Simulation summary

## AlCo5Sc2B2 [P4/mbm]
r²SCAN+DMFT at 600 K with a fixed double counting results
magnetic-ion share of the DMFT DOS at the gap edge where that share is smaller (0 if gapless or if a wide band sets the gap): 0.00 %

## Ti3Nd2O8I2 [Pbcn]
GGA-PBEsol results
remark: 4f moments left out
net spin moment: 0.00 μ_B/atom